r2SCAN+rVV10 predicts that Bi(0001) on GaN(10−10) (wurtzite structure) has an interfacial distance of 2.56 Å.
DFT-r2SCAN gives interstitially incorporated H at the TiSi₂(010)/Si(001) interface, TiSi₂ in the C54 phase (at a coverage of 1.35 × 10¹⁴ atoms cm⁻²) (remark: an idealized interface; this method failed its lab check) an electron SBH of 0.23 eV and a SBH for holes of 0.55 eV.